Calculated properties

| Formula | Space group | System | Method | Remark | Result |
|---|---|---|---|---|---|
| the aqueous oxidation of the Si-B bond of SiH2(OH)-BH3⁻ (a cluster model of boron-doped silicon) by H2O2 with NH3 | - | 3 further explicit waters, etchant at 1 mol/L, its parts already together, one-step oxidation | LC-ωPBE-D3(BJ)/SMD//B3LYP-D4 | this method missed its lab check | ΔG(separated reactants → reactant complex) at 25 °C 24.3 kJ mol⁻¹; Gibbs energy of activation Δ‡G at 25 °C referenced to the separated reactants (Si–O and B–O bond making, Si–B and O–O bond breaking) 133.5 kJ mol⁻¹; product-complex free energy at 25 °C, referenced to the free reactants -454.4 kJ mol⁻¹ |
| SiCl3F + HCl → SiCl4 + HF (gas-phase protonolysis) | - | - | ωB97X-D3(BJ) | - | distance between the Si and F atoms of the reacting bond in the first reactant 1.58 Å; MBO of the reacting Si–F bond in reactant 1 1.18; Si Hirshfeld charge (first reactant) 0.42 e; reacting H-Cl bond distance in reactant 2 1.28 Å; MBO of the reacting H–Cl bond in reactant 2 0.99 |
| Ru(0001), with a quarter layer of O in hcp hollows (2×2) | - | band of the antisymmetric Ru-O stretch of O bonded to In and three Ru (2 modes per cell) at the reacting site after the step InMe3 → InMe2* + Me*, 1.0 nm² cell | r2SCAN+rVV10 | not checked against measurements; the product may have lower forms | IR intensity per cell with the field normal to the surface 0.2 km/mol |
| amorphous Ga-Zn oxide (Ga:Zn = 1:1) | - | O atom (bonded to 2 Ga and 2 Zn; to 2 Ga and 1 Zn without the defect; 3.39 Å from the defect) at an O vacancy holding one H (charge -1; as H on metal; the missing O was bonded to 2 Ga and 1 Zn; nearest metals Ga at 1.2 Å, Ga at 1.8 Å, Zn at 2.1 Å, Ga at 3.4 Å and Ga at 3.7 Å) | HSE06 on r2SCAN geometries | such values missed their lab check; a learned potential made the glass; metals trap two of the electrons | C_Q (e²qQ/h) of ¹⁷O 3.23 MHz |
| monoclinic hafnium(IV) oxide | - | Lu(Hf)-Ta(Hf), charge +1, spin 1/2, about C1 symmetry, nucleus: Ta with 7 O at 1.91 to 2.21 Å, part of the defect, 3.71 Å from the atom with the most spin | DD-PBE0 on HSE06 geometries | transition-metal guests' couplings missed their lab check; the isotropic part lacks core polarization | A_dip(¹⁸¹Ta) (A∥ = A_iso + 2A_dip) 0.16 MHz |
| 4H-carborundum | P6_3mc | Ag(Si) defect, 4H polytype, charge -2, spin 1/2, on the hexagonal site of Si, about C1 symmetry, nucleus: C with 4 Si at 1.87 to 1.90 Å, 6.35 Å from the atom with the most spin | r2SCAN on HSE06 geometries | - | N↑ − N↓ in the atom's Voronoi cell 0.048 electrons |
| HF2⁻ attack on a NbO(OH)2-ONbO(OH)2 cluster representing Nb2O5 with Nb–O bond rupture in aqueous medium | - | with 3 extra explicit water molecules and 1 M etchant, route where the new group first attaches to the metal | LC-ωPBE-D3(BJ)/SMD//B3LYP-D4 | this method missed its lab check; includes the metal's uptake of water; the metal may hold too few waters; forms with a further bridge, which can be much lower, were left out | ΔG(separated reactants → reactant complex) at 25 °C -18.9 kJ mol⁻¹; Gibbs free energy change ΔG on going from the separated reactants to the second TS (Nb–F bond formation) at 25 °C -40.5 kJ mol⁻¹; ΔG(separated reactants → Int2) at 25 °C, with the bond still intact and a new ligand other than water on the metal -97.0 kJ mol⁻¹; product-complex free energy at 25 °C, referenced to the free reactants -76.1 kJ mol⁻¹ |
| the reaction C2H4* → CH2CH* + H* on Ir(100) | - | - | RPBE//rev-vdW-DF2 | not checked against measurements | reaction energy E_rxn, non-interacting separate adsorbates -0.20 eV |
| gas-phase dissociation Y(OH)(OEt)2⁻ → Y(OEt)2 + OH⁻ | - | - | ωB97M-V//ωB97X-D3(BJ) | not checked against measurements | dissociation energy D_0 3.92 eV |
| gas-phase silylation TaH3Cp2 + SiH4 → TaH2(SiH3)Cp2 + H2 | - | - | ωB97X-D3(BJ) | - | distance between the Ta and H atoms of the reacting bond in the first reactant 1.77 Å; MBO of the reacting Ta–H bond in reactant 1 0.92; Ta Hirshfeld charge (first reactant) 0.25 e; reacting H-Si bond distance in reactant 2 1.48 Å; MBO of the reacting H–Si bond in reactant 2 0.96 |
| aqueous-phase [ReO3(C3H3O4)(H2O)2] | - | octahedral, singlet, ligand bound by 1 carboxyl O, protonated at carboxyl O; ligand, in any protonation state: malonate | B3LYP-D4/C-PCM with 12 explicit outer waters | a species may have a lower form | ⟨r(Re–O_carboxyl)⟩ 2.125 Å; average Re–O(oxo) bond length 1.718 Å; mean rhenium–oxygen distance for inner-sphere water ligands 2.186 Å; count of donated hydrogen bonds to outer-sphere water 3; no. of H-bonds accepted from outer H₂O 5 |
| clean (10-10)-oriented GaN surface | - | neutral Sb atom on N's site, A = 1.32 nm² per surface cell | ωB97M-V//r2SCAN+rVV10 | r2SCAN+rVV10 missed its lab check | energy change on moving the atom from the sixth layer to the top layer -5.47 eV; energy of the atom in the fourth layer relative to the sixth layer -0.16 eV |
| vacancy of O at the head-to-tail 90° domain wall on (011) in polar orthorhombic (Pca21) Hf0.5Zr0.5O2 | - | a twin that exchanges b and c, by the operation (a,c,b), cations ordered in planes that alternate along a, charge 0, defect at (0.25, 0.75, 0.75) of the non-polar parent's cell, 3-fold O site, one defect per 75 Å² of wall | HSE06 on r2SCAN+rVV10 geometries | not checked against measurements; the wall slides freely from some places | binding energy of the defect to the domain wall, positive for attraction 0.251 eV |
| the gas-phase protolysis ZrCl2I2 + HI → ZrClI3 + HCl | - | - | transition-state theory with Eckart tunneling on CCSD(T)//ωB97X-D3(BJ) | the same calculation in ωB97M-V missed its lab check on rates; its basis overbinds saddles with such heavy atoms, so the barrier is probably too low | decadic logarithm of the reaction rate constant in cm³ per molecule per second at 100 °C in the high-pressure limit -18.5; decadic logarithm of the reaction rate constant in cm³ per molecule per second at 200 °C in the high-pressure limit -17.5; decadic logarithm of the reaction rate constant in cm³ per molecule per second at 300 °C in the high-pressure limit -16.7; decadic logarithm of the reaction rate constant in cm³ per molecule per second at 400 °C in the high-pressure limit -16.2 |
| SiH2Cl2 adsorbed on Si-terminated TaSi2(10-12) precovered with 11.8 Si per nm² | - | 1.53 nm² cell | rev-vdW-DF2 | this method missed its lab check on clean surfaces | Ead (negative = bound) -0.48 eV |
| uncovered (110) face of tungsten | - | band of the Ru-C stretch of C bonded to O, Ru and two W (mixed with the symmetric W-C stretch of C bonded to O, Ru and two W; the higher in wavenumber of 2 such; one mode per cell) at the reacting site after the step Ru(dmbd)(CO)3 → Ru(dmbd)(CO)2* + CO* (dmbd = 2,3-dimethylbutadiene), in-plane cell area of 1.1 nm² | rev-vdW-DF2 | not checked against measurements; the product may have lower forms | IR intensity per cell with the field normal to the surface 0.5 km/mol |
| diamond cubic elemental silicon | Fd-3m | Se(Si)-Zn(Si), charge +1, spin 1/2, about Cs symmetry, nucleus: Si with 4 Si at 2.35 to 2.36 Å, 3.8 Å from the atom with the most spin, mean of 2 alike, the lower in isotropic coupling's size of 2 such | r2SCAN on HSE06 geometries | probably depends on the cell's size | N↑ − N↓ in the atom's Voronoi cell 0.014 electrons |
| one Si atom replacing C in the vicinity of the SiO2/4H-SiC(1-100) interface | - | 2.1 Å into the 4H-SiC from interface 2, at a site bonded to 4 Si, Fermi level at the VBM of 4H-SiC, against Si and graphite | hybrid DFT (HSE06) | one site in one model; includes a wider rearrangement of the stack; its depth differs with its charge; not checked against measurements | formation energy for a defect charge of +3 2.92 eV; formation energy for a defect charge of +2 2.84 eV |
| Hf-O bond breaking in the cluster Hf(OH)3-OZr(OH)3, modelling doped or mixed HfO2, by H2O2 in aqueous solution, the O-O bond of H2O2 kept intact | - | 3 additional explicit water molecules, 1 M etchant, alternative to the lowest pathway found, incoming group binds to the metal first | PBE0-D3(BJ)/SMD//B3LYP-D4 | this method missed its lab check; the metal has fewer neighbors than in many solids, so may react far more easily than its film; the metal may hold too few waters; ωB97M-V's barriers on metals are below measured ones; forms with a further bridge, which can be much lower, were left out | overall free-energy barrier ΔG‡ (25 °C, largest climb from the reactants or any earlier minimum) 52.0 kJ mol⁻¹ |
| reaction Cu(dmap)2* → Cu(CH3N(CH3)CH2CH(CH2)O)(dmap)* + H* on Al-terminated θ-CuAl2(001) precovered with 2.7 C2H5 per nm² | - | 1.83 nm² cell, dmap: 1-dimethylamino-2-propoxide | RPBE//rev-vdW-DF2 | the surface itself rearranges | ETS relative to the gas-phase reactant 0.02 eV; change in transition-state energy from the clean surface, with both energies relative to the gas 0.88 eV |
| a 6-atom Ta cluster on β-Si3N4(10-10) with 4.5 NH2 and 4.5 NH per nm² | - | lowest form found, unreacted with the surface | r2SCAN+rVV10 | this method missed its lab check; may include a change of the surface itself; rests on an intact structure that is metastable against reacting with the surface | ΔE for detaching one adatom to infinite separation on the surface 4.34 eV |
| product complex of the gas-phase ligand exchange Ru(acac)2(CO)2 + Al(CH3)2Cl → Ru(acac)Cl(CO)2 + Al(acac)(CH3)2 | - | singlet; acac: acetylacetonate | ωB97X-D3(BJ) | - | molar entropy at 298 K and 1 bar referenced to the isolated reactants -217.5 J/(mol K); d(O–Al) of the additional bond between the reactants 2.09 Å; order of the additional oxygen-aluminum bond between the two reacting species from Mayer analysis 0.28; overall charge on the first reactant's atoms by Hirshfeld (stockholder) partitioning 0.44 e |
| gas-phase adduct of InCl3 with CH3SH preceding protonolysis to In(CH3S)Cl2 and HCl | - | in the singlet electronic state | ωB97M-V//ωB97X-D3(BJ) | not checked against measurements | enthalpy change from the free reactants at 298 K -87.5 kJ mol⁻¹ |
| zinc blende ZnTe | - | Sn(Zn) defect, minimum-energy configuration at every charge state | DFT (r2SCAN) | not checked against measurements | one third of the trace of the isotropic elastic dipole tensor, Tr(P)/3, in the 0 charge state (positive if the defect expands the lattice) 9.0 eV |
| Ni(Me-amd)2 adsorbed on Ni/Si-terminated NiSi(111) precovered with 2.6 N(CH3)2 per nm² | - | 1.54 nm² cell, Me-amd: N,N'-dimethylacetamidinate | r2SCAN+rVV10//rev-vdW-DF2 | the same calculation in rev-vdW-DF2 missed its lab check on clean surfaces; the surface itself rearranges; a bond is so stretched that an adsorbate may be little more than its pieces; the layer rearranges into a higher form than its reference, and a lower one may exist | Ead (negative = bound) -3.48 eV; change in adsorbate binding energy from the clean surface (positive = weakened, negative = strengthened) 1.85 eV |
| amorphous InGaO_x (In/Ga = 2/1) | - | Ga atom (bonded to 4 O at 1.82 to 1.86 Å), melt-quench model no. 8, without defects | HSE06 on r2SCAN geometries | such values missed their lab check; a learned potential made the glass | ⁷¹Ga quadrupole coupling constant (C_Q) 16.5 MHz |
| antiferrodistortive strontium titanium trioxide | - | V(Ti) defect, spin state with total moment 1 μB for defect charge -1 and 0 μB for defect charge -2, metastable form of the defect at charge -2 | DD-r2SCAN | one charge is never the lowest (negative U); depends on the cell's size; may include a distortion of the host itself | ΔQ (-1/-2) 3.03 amu^½ Å; largest atom displacement on changing charge state, -1/-2 0.29 Å |
| polar Pca2_1 Hf0.5Zr0.5O2(001) slab between the Ta faces of two TaN(111) electrodes shorted together | - | d = 8 cation planes, ordered cation sublattice, B1-phase TaN strained to be commensurate with the film, one domain, abrupt junctions, P referred to the cubic fluorite parent phase | RPBE on r2SCAN+rVV10 geometries | not checked against measurements; an electrode reconstructed | out-of-plane internal field E_int in the film (positive if parallel to the polarization) 4.5 MV/cm |
| zinc blende gallium(III) antimonide | - | H(i) defect, charge +1, C3v symmetry, local vibrational mode: the 2nd highest of 2, a bend or wag of H across its bonds to Sb and Ga, 2-fold degenerate | DFT (r2SCAN) | less sure, as it changed much with one k-point | harmonic wavenumber ν̃ 335 cm^-1 |
| dissociation of Si3H8* into SiH3SiH2* and SiH3* on the Si-terminated NbSi2(10-12) slab precovered by N(CH3)2 at 3.9 per nm² | - | in-plane cell area 1.53 nm² | r2SCAN+rVV10//rev-vdW-DF2 | not checked against measurements; an adsorbed state may be short-lived; it may split as it lands; the surface itself rearranges; the layer rearranges into a higher form than its reference, and a lower one may exist | reaction energy E_rxn, non-interacting separate adsorbates -1.22 eV |
| a regular Al-Sn bond near the interface of amorphous Al2O3 on SnO(001) | - | 0.7 Å into the SnO from interface 1, total charge 0, reaction: Al-Sn + HCl → Al-Cl + H-Sn | r2SCAN+rVV10 | one path at one site in one model; not checked against measurements | EIS − E(site⁰) − E(HCl, gas) -0.15 eV; relative energy of the transition state (zero: separated neutral site and HCl gas molecule) 0.94 eV; FS energy referenced to the separated reactants, neutral site and gas-phase HCl 0.24 eV |
| diarsenic triselenide | C2/m | Pd(As) defect, 4i Wyckoff site, 3 Se neighbours, mean distance 2.47 Å | r2SCAN+rVV10 with HSE06 band edges | a charge may not be stable; less sure for a partly filled d or f shell; may be too deep; this method missed its lab check | ε(+1/-1) − Ev 0.39 eV; Ec − ε(+1/-1) 0.67 eV |